r²SCAN+rVV10 predicts that Fm-3m Xe(111) on P-3m1 BaMg2Bi2(0001) has a work of separation of 0.151 J/m², a shortest distance across of 3.62 Å and an interface dipole of -0.309 eV. r²SCAN+rVV10 gives rhombohedral LiPb (11$\bar{2}$0) on top of cubic MgO (100) (remark: this method failed a lab check: work of separation) a work of separation of 0.540 J/m². r²SCAN+rVV10 with HSE06 band edges predicts that Fm-3m Cu(110) on R-3m B6P(10-11) (remark: this method failed a lab check: a barrier's change between two metals on one substrate) has an electron barrier of 1.65 eV and a hole barrier of 1.55 eV. r²SCAN gives GaPt$_4$Pr (P$\bar{6}$m2, no. 187) a shear modulus of 39 GPa and a Young's modulus of 110 GPa. r²SCAN+rVV10 gives tetragonal Mo$_5$Ge$_3$ (100) on top of rhombohedral AlF$_3$ (01$\bar{1}$2) (remark: this method failed a lab check: work of separation) a work of separation of 0.416 J/m². r²SCAN+rVV10 with HSE06 band edges gives P63/mmc BN(0001) on F-43m SiC(110) a valence offset (film less substrate) of -0.365 eV and a conduction offset (film less substrate) of 2.93 eV. r²SCAN+rVV10 gives cubic BaTe (100) on top of cubic InP (110) a work of separation of 0.374 J/m², a shortest distance across of 3.04 Å and an interface dipole of -1.08 eV. r²SCAN+rVV10 gives cubic TiN (100) on top of tetragonal WB (112), coincidence cell 2 a work of separation of 2.61 J/m², a shortest distance across of 2.09 Å and a contact potential of -1.95 eV.